Compound	Symmetry	Method	Result
SrLa2Ir	R-3m	r2SCAN meta-GGA	site moments (Sr) 0.07 μB
MnCuCs2Br6	P4/nmm	r2SCAN+U+rVV10	site moments (Cu) -0.41 μB; site moments (Mn) 4.37 μB
Pt7Mo	I4/mmm	r2SCAN meta-GGA	site moments (Mo) 0.60 μB
ULi2Cl6	P-31m	r2SCAN+U	site moments (U) 1.89 μB
NiRhPt2	P4/mmm	r2SCAN meta-GGA	site moments (Ni) 1.03 μB; site moments (Rh) 0.51 μB; site moments (Pt) 0.23 μB
SnCoK2O4	I-4	r2SCAN+U	site moments (Co) 2.50 μB; site moments (O) 0.05 μB
Pu2Sc2CBi2	I4/mmm	r2SCAN meta-GGA	site moments (Pu) 4.74 μB; site moments (Sc) 0.17 μB; site moments (C) -0.19 μB; site moments (Bi) -0.10 μB
AlMn2Hf2	P4/mbm	r2SCAN meta-GGA	site moments (Hf) -0.26 μB; site moments (Mn) 3.08 μB
potassium hypomanganate	P213	r2SCAN+U	site moments (Mn) 1.54 μB
In3Ni12Cr	P4/mmm	r2SCAN meta-GGA	site moments (Cr) -2.33 μB
NpBa2F8	C2/m	r2SCAN+U	site moments (Np) 2.58 μB
SnSc8Sb5	I-4	r2SCAN meta-GGA	site moments (Sn) -0.08 μB
MgCa8Sr2	C2/m	r2SCAN meta-GGA	site moments (Sr) 0.04 μB
Y2MnGe3	Pmm2	r2SCAN meta-GGA	site moments (Mn) 3.48 μB
NiRb2Br5	I4mm	r2SCAN+U+rVV10	site moments (Ni) 1.28 μB
RbNiNp2S4	Cmcm	r2SCAN meta-GGA	site moments (Ni) -0.64 μB; site moments (Np) 3.49 μB